First-principles data

Compound, Case, Method, Result
third transition state in the aqueous cleavage of the Si-N bond of SiF2-NH in the ring SiF2NH(SiH2NH)2 (a cluster model of silicon nitride) by HF2⁻, "3 further explicit waters, etchant at 1 mol/L, associative path; at this point: Si-N breaks and H transfer", B3LYP-D4/C-PCM, Si-N distance (bond to the leaving group) 2.594 Å; magnitude of the imaginary frequency 105 cm-1
third transition state of HF-aided water attack on the silicon nitride model cluster Si(NHSiH3)2F-NHSiH3 in aqueous solution (Si–N cleavage pathway), "3 further explicit waters, etchant at 1 mol/L, associative path; at this point: Si-N breaks", B3LYP-D4/C-PCM, Si-N distance (bond to the leaving group) 2.591 Å; magnitude of the imaginary frequency 113 cm-1
first transition state in the aqueous cleavage of the Si-N bond of Si(OH)2-NH in the ring Si(OH)2NH(SiH2NH)2 (a cluster model of silicon nitride) by F⁻, "3 further explicit waters, etchant at 1 mol/L, associative path; at this point: Si-F forms", B3LYP-D4/C-PCM, Si-N distance (bond to the leaving group) 1.754 Å; magnitude of the imaginary frequency 66 cm-1; Si-F distance (forming bond) 2.100 Å; angle between the forming bond and the bond to the leaving group 80 degrees
second transition state for HF-assisted hydrolysis of the Si–N bond in the silicon nitride cluster model Si(NHSiH3)2F-NHSiH3 in aqueous solution, "3 further explicit waters, etchant at 1 mol/L, associative path; at this point: 2 H transfers", B3LYP-D4/C-PCM, Si-N distance (bond to the leaving group) 1.734 Å; magnitude of the imaginary frequency 560 cm-1
the third intermediate in the aqueous cleavage of the Si-N bond of SiF3-NH2 (a cluster model of silicon nitride) by acid hydrolysis with H3O⁺, "3 further explicit waters, etchant at 1 mol/L, associative path; at this point: adduct", B3LYP-D4/C-PCM, Si-N distance (bond to the leaving group) 1.924 Å; Si-O distance (new bond) 1.666 Å; angle between the new bond and the bond to the leaving group 88 degrees
second intermediate in the aqueous cleavage of the Si-N bond of SiF3-NH2 (a cluster model of silicon nitride) by F⁻, "3 further explicit waters, etchant at 1 mol/L, associative path; at this point: adduct", B3LYP-D4/C-PCM, Si-N distance (bond to the leaving group) 1.810 Å; Si-O distance (new bond) 1.988 Å; angle between the new bond and the bond to the leaving group 89 degrees
intermediate in the aqueous cleavage of the Si-N bond of Si(OH)3-NH2 (a cluster model of silicon nitride) by H2F3⁻, "3 further explicit waters, etchant at 1 mol/L, associative path; at this point: adduct", B3LYP-D4/C-PCM, Si-N distance (bond to the leaving group) 1.960 Å; Si-F distance (new bond) 1.725 Å; angle between the new bond and the bond to the leaving group 178 degrees
the first intermediate in the aqueous cleavage of the Si-N bond of Si(OH)2-NH in the ring Si(OH)2NH(SiH2NH)2 (a cluster model of silicon nitride) by HF with H3O⁺, "3 further explicit waters, etchant at 1 mol/L, its parts already together, associative path; at this point: adduct", B3LYP-D4/C-PCM, Si-N distance (bond to the leaving group) 1.980 Å; Si-F distance (new bond) 1.711 Å; angle between the new bond and the bond to the leaving group 175 degrees
third intermediate in the aqueous cleavage of the Si-N bond of Si(OH)2F-NHSiH3 (a cluster model of silicon nitride) by OH⁻, "3 further explicit waters, etchant at 1 mol/L, associative path; at this point: adduct", B3LYP-D4/C-PCM, Si-N distance (bond to the leaving group) 2.082 Å
the first transition state in the aqueous cleavage of the Si-N bond of Si(NH2)3-NH2 (a cluster model of silicon nitride) by acid hydrolysis with H3O⁺, "3 further explicit waters, etchant at 1 mol/L, associative path; at this point: Si-O forms", B3LYP-D4/C-PCM, Si-N distance (bond to the leaving group) 1.906 Å; magnitude of the imaginary frequency 110 cm-1; Si-O distance (forming bond) 2.403 Å; angle between the forming bond and the bond to the leaving group 171 degrees
fourth transition state in the aqueous cleavage of the Si-N bond of SiF3-N(SiH3)2 (a cluster model of silicon nitride) by water (helped by H2SO4), "3 further explicit waters, etchant at 1 mol/L, its parts already together, associative path; at this point: Si-O breaks and 2 H transfers", B3LYP-D4/C-PCM, Si-N distance (bond to the leaving group) 1.874 Å; magnitude of the imaginary frequency 58 cm-1
intermediate IM1 of aqueous-phase Si-N bond hydrolysis facilitated by H3PO4 in the Si3N4 model cluster Si(NH2)2(OH)-N(SiH3)2, "3 further explicit waters, etchant at 1 mol/L, associative path; at this point: adduct", B3LYP-D4/C-PCM, Si-N distance (bond to the leaving group) 1.757 Å
third intermediate in the aqueous cleavage of the Si-N bond of Si(NH2)3-N(SiH3)2 (a cluster model of silicon nitride) by water (helped by NH3), "3 further explicit waters, etchant at 1 mol/L, associative path; at this point: adduct", B3LYP-D4/C-PCM, Si-N distance (bond to the leaving group) 1.868 Å; Si-O distance (new bond) 1.624 Å; angle between the new bond and the bond to the leaving group 95 degrees
second activated complex formed as H3PO4 breaks the Si–N bond of SiF3–NH2 (a cluster mimicking silicon nitride) in aqueous medium, "3 further explicit waters, etchant at 1 mol/L, associative path; at this point: H transfer", B3LYP-D4/C-PCM, Si-N distance (bond to the leaving group) 1.770 Å; magnitude of the imaginary frequency 805 cm-1
the first intermediate in the aqueous cleavage of the Si-N bond of SiH(NH2)2-NHSiH3 (a cluster model of hydrogen-rich nitride or polysilazane) by F⁻, "3 further explicit waters, etchant at 1 mol/L, associative path; at this point: adduct", B3LYP-D4/C-PCM, Si-N distance (bond to the leaving group) 1.758 Å; Si-F distance (new bond) 1.805 Å; angle between the new bond and the bond to the leaving group 89 degrees
the first intermediate in the aqueous cleavage of the Si-N bond of Si(CH2SiH3)(OH)2-NHSiH3 (a cluster model of SiCN) by water (helped by H3PO4), "3 further explicit waters, etchant at 1 mol/L, associative path; at this point: adduct", B3LYP-D4/C-PCM, Si-N distance (bond to the leaving group) 2.030 Å
second intermediate in the aqueous cleavage of the Si-N bond of Si(OH)3-NHCH3 (a cluster model of SiCN) by F⁻, "3 further explicit waters, etchant at 1 mol/L, associative path; at this point: adduct", B3LYP-D4/C-PCM, Si-N distance (bond to the leaving group) 1.968 Å; Si-F distance (new bond) 1.726 Å; angle between the new bond and the bond to the leaving group 176 degrees
the fifth intermediate in the aqueous cleavage of the Si-N bond of Si(NH2)2(OH)-NHSiH3 (a cluster model of silicon nitride) by water (helped by H3PO4), "3 further explicit waters, etchant at 1 mol/L, associative path; at this point: adduct", B3LYP-D4/C-PCM, Si-N distance (bond to the leaving group) 1.723 Å
second activated complex formed as HF breaks the Si–N bond of Si(NHSiH3)3–NH2 (a cluster mimicking silicon nitride) in aqueous medium, "3 further explicit waters, etchant at 1 mol/L, associative path; at this point: Si-N breaks", B3LYP-D4/C-PCM, Si-N distance (bond to the leaving group) 2.736 Å; magnitude of the imaginary frequency 84 cm-1
the first intermediate in the aqueous cleavage of the Si-N bond of SiH(NH2)2-NHSiH3 (a cluster model of hydrogen-rich nitride or polysilazane) by water, "3 further explicit waters, in pure water, associative path; at this point: adduct", B3LYP-D4/C-PCM, Si-N distance (bond to the leaving group) 1.742 Å; Si-O distance (new bond) 1.755 Å; angle between the new bond and the bond to the leaving group 94 degrees
third transition state in the aqueous cleavage of the Si-N bond of Si(NH2)3-NH2 (a cluster model of silicon nitride) by water (helped by acetic acid), "3 further explicit waters, etchant at 1 mol/L, associative path; at this point: H transfer", B3LYP-D4/C-PCM, Si-N distance (bond to the leaving group) 1.749 Å; magnitude of the imaginary frequency 602 cm-1
first transition state for cleavage of the Si-N bond in the silicon nitride cluster model Si(NH2)2(OH)-N(SiH3)2 by aqueous OH⁻, "3 further explicit waters, etchant at 1 mol/L, associative path; at this point: Si-O forms", B3LYP-D4/C-PCM, Si-N distance (bond to the leaving group) 1.779 Å; magnitude of the imaginary frequency 153 cm-1; Si-O distance (forming bond) 2.458 Å; angle between the forming bond and the bond to the leaving group 175 degrees
fifth intermediate in the aqueous cleavage of the Si-N bond of SiH(NH2)2-NHSiH3 (a cluster model of hydrogen-rich nitride or polysilazane) by water (helped by H3PO4), "3 further explicit waters, etchant at 1 mol/L, associative path; at this point: adduct", B3LYP-D4/C-PCM, Si-N distance (bond to the leaving group) 1.748 Å; Si-O distance (new bond) 1.649 Å; angle between the new bond and the bond to the leaving group 119 degrees
transition state for NH3 + cyclo[NHSiH2NHSiH2] → NH2SiH2NHSiH2NH2 in the gas phase, singlet path; second reactant: a molecular model of a silazane ring of two Si; surface modeled: silicon nitride, ωB97X-D3(BJ), Si-N distance (forming bond) 1.88 Å; Si-N Mayer bond order (forming bond) 0.76